hcp Ag in P63/mmc, -1.2% biaxial strain in the (0001) plane by PBE+D3(BJ) -> DOS within ~0.2 eV of E_F 0.284 states/eV per atom, average electron speed at the Fermi level 13.33 10⁵ m/s, average of the two in-plane principal stresses (tension taken as positive) -2.637 GPa
intermetallic Fe4Ni3 in No. 71, -1.2% biaxial strain parallel to (001) by DFT (PBEsol) -> DOS within ~0.2 eV of E_F 0.743 states/eV per atom, spin polarization P close to the Fermi level -33.71 %, largest atomic spin magnetic moment 2.514 μ_B, ΔE vs. the undeformed cell 4.523 meV per atom, average of the two in-plane principal stresses (tension taken as positive) -5.340 GPa
hafnium rhodium germanide HfRhGe in No. 189, -2% biaxial strain parallel to (0001) by DFT (PBEsol) -> DOS within ~0.2 eV of E_F 0.556 states/eV per atom, average of the two in-plane principal stresses (tension taken as positive) -5.250 GPa
intermetallic RuCuAl in No. 156, at 9 GPa by DFT (PBEsol) -> DOS within ~0.2 eV of E_F 0.692 states/eV per atom, average electron speed at the Fermi level 3.058 10⁵ m/s
intermetallic CoAgSn8 in No. 21 by optB86b-vdW -> DOS within ~0.2 eV of E_F 0.473 states/eV per atom
hafnium titanium niobium nitride HfTi2NbN4 in No. 99, +1.5% biaxial strain parallel to (100) by DFT (PBEsol) -> DOS within ~0.2 eV of E_F 0.406 states/eV per atom, ΔE vs. the undeformed cell 7.845 meV per atom, average of the two in-plane principal stresses (tension taken as positive) 8.266 GPa
intermetallic Pt3Zn in No. 221, using the Pt3Sn cell parameters by DFT (PBE) -> DOS within ~0.2 eV of E_F 0.989 states/eV per atom, average electron speed at the Fermi level 3.990 10⁵ m/s, shear modulus (VRH average) 39.71 GPa, modulus of elasticity (Hill average) 106.5 GPa, c11 149.5 GPa, c12 92.88 GPa
InBSeF4 in No. 216 by DFT (r2SCAN) -> DOS within ~0.2 eV of E_F 0.063 states/eV per atom
HSbTe3 in No. 148 by WC -> DOS within ~0.2 eV of E_F 0.484 states/eV per atom
Ga3As2Sb in No. 156, using the In3As2Sb cell parameters by DFT (r2SCAN) (remark: doubtful) -> DOS within ~0.2 eV of E_F 0.037 states/eV per atom
ordered PbSi1.5Ge1.5C in No. 160, using the Sn2Si3C2Ge3 cell parameters by SCAN -> DOS within ~0.2 eV of E_F 0.184 states/eV per atom
GeSiCSn in No. 156, -3% biaxial (0001) strain at constant perpendicular cell length by optB88-vdW -> DOS within ~0.2 eV of E_F 0.053 states/eV per atom, ΔE vs. the undeformed cell 26.49 meV per atom, average of the two in-plane principal stresses (tension taken as positive) -7.838 GPa
TiNi2Sn in Fm-3m by DFT (PBEsol) -> DOS within ~0.2 eV of E_F 0.647 states/eV per atom, average electron speed at the Fermi level 3.093 10⁵ m/s
Ag3Au2InSn2 in Pm, -1.6% uniaxial strain along [001] by DFT (r2SCAN) -> DOS within ~0.2 eV of E_F 0.300 states/eV per atom, ΔE vs. the undeformed cell 0.211 meV per atom, uniaxial stress (+ tensile, − compressive) -0.266 GPa
γ′-Co3Nb, at 7.5 GPa by DFT (PBE) -> DOS within ~0.2 eV of E_F 1.003 states/eV per atom, average electron speed at the Fermi level 2.583 10⁵ m/s
HfZr2Nb2C2N3 in Imm2, +2.4% uniaxial strain along [100] by DFT (PBE) -> DOS within ~0.2 eV of E_F 0.325 states/eV per atom